Simulation summary

Calculations on MgBe2H6 (Ibam) with r²SCAN yield a hole effective mass along a of 0.66 m₀, a hole effective mass along b of 2.7 m₀ and a hole effective mass along [001] of 4.5 m₀.

Calculations on ordered Sr3As0.5P1.5 (P21/c, monoclinic) with r2SCAN+rVV10 yield a hole mass 10° off the c-axis of 2.7 m₀, a hole effective mass along b of 2.9 m₀ and an effective hole mass along a direction tilted 10° from the normal to the b–c plane of 3.5 m₀.

With r2SCAN+rVV10, we obtain for K2ReCl4F2 (I4/mmm, tetragonal) a m_h* (ab plane) of 4.6 m₀ and a hole effective mass along [001] of 2.4 m₀.

With r2SCAN+rVV10, we obtain for NH4AuWSe4 (I-4, tetragonal) a m_h* (ab plane) of 4.2 m₀ and a hole effective mass along [001] of 0.68 m₀.

With r²SCAN, we obtain for Li2(SH)(SeH) (Pm, monoclinic) a hole effective mass along b of 0.52 m₀, a hole eff. mass (10° from ab-plane normal) of 1.7 m₀ and a hole eff. mass (10° from a) of 2.3 m₀.

Calculations on CaAgAsO4 (Cmcm, orthorhombic) with r²SCAN yield a hole effective mass along [001] of 1.0 m₀, a hole effective mass along b of 1.7 m₀ and a hole effective mass along a of 7.2 m₀.

Calculations on CsInSnBr4 (I4mm) with r2SCAN+rVV10 yield a m_h* (ab plane) of 0.12 m₀.

With r2SCAN+rVV10, we obtain for C14H10Br2Cu2N4 (C2/c, monoclinic) a hole mass 2° off the c-axis of 10 m₀.

Calculations on Cs2PbF8 (C2/m, monoclinic) with r²SCAN yield a hole effective mass along b of 13 m₀ and a m*_h (23° off [101]) of 28 m₀.

With r²SCAN, we obtain for Ag3ClF4 (Cc) a m*_h (2° off [10−1]) of 0.99 m₀, a hole effective mass along b of 2.0 m₀ and a hole eff. mass (26° from ab-plane normal) of 7.9 m₀.

With r²SCAN, we obtain for LaZnSbO (R-3m) a m_h* (ab plane) of 0.29 m₀ and a hole effective mass along [001] of 2.4 m₀.

Calculations on PbCrF5 (C2/c) with r2SCAN+U yield an effective hole mass along a direction tilted 2° from the normal to the b–c plane of 3.0 m₀, a hole effective mass along b of 11 m₀ and a hole mass 2° off the c-axis of 35 m₀.

Calculations on LiTlMnI4 (I-4, tetragonal) with r2SCAN+U+rVV10 yield a m_h* (ab plane) of 3.5 m₀ and a hole effective mass along [001] of 7.5 m₀.

Calculations on La3WN5 (I4/mcm, tetragonal) with r²SCAN yield a m_h* (ab plane) of 0.67 m₀ and a hole effective mass along [001] of 4.9 m₀.

With r2SCAN+rVV10, we obtain for NaLiSr2Br6 (R3, rhombohedral) a m_h* (ab plane) of 7.5 m₀ and a hole effective mass along [001] of 2.0 m₀.

Calculations on MnPtPaO6 (C2/c) with r²SCAN yield a hole effective mass along b of 1.2 m₀, a hole mass 11° off the c-axis of 1.4 m₀ and an effective hole mass along a direction tilted 11° from the normal to the b–c plane of 3.1 m₀.

With r2SCAN+U, we obtain for AgMn3(H2AsO4)(AsO4)2 (C2/c) a hole effective mass along [001] of 1.7 m₀, a hole effective mass perpendicular to the bc plane of 19 m₀ and a hole effective mass along b of 24 m₀.

Calculations on Rb2NbSe3 (P-1, triclinic) with r2SCAN+rVV10 yield a hole eff. mass (4° from a) of 2.6 m₀, a m*_h (20° off [01−1]) of 9.1 m₀ and a m*_h (11° off [1−1−1]) of 19 m₀.

With r2SCAN+rVV10, we obtain for Tl3Sm2HoTe6 (C2/m, monoclinic) an effective mass of holes along c* of 0.17 m₀, a hole effective mass along b of 0.26 m₀ and a hole effective mass along a of 0.26 m₀.

Calculations on LaBi2TaO7 (Imma, orthorhombic) with r²SCAN yield a hole effective mass along a of 1.5 m₀, a hole effective mass along b of 2.3 m₀ and a hole effective mass along [001] of 17 m₀.

Calculations on C3H5F6FeN4O3P (P-1, triclinic) with r2SCAN+rVV10 yield a m*_h (11° off [10−1]) of 8.3 m₀ and a hole eff. mass (19° from a) of 37 m₀.

With r2SCAN+rVV10, we obtain for magnesium indium sulfide (R-3m, rhombohedral) a m_h* (ab plane) of 2.0 m₀.

Calculations on C11H9F2N3O2 (P21, monoclinic) with r2SCAN+rVV10 yield a hole effective mass along b of 5.0 m₀.

Calculations on Nb2Sb2S7 (Imm2, orthorhombic) with r2SCAN+rVV10 yield a hole effective mass along a of 1.6 m₀, a hole effective mass along b of 5.8 m₀ and a hole effective mass along [001] of 9.2 m₀.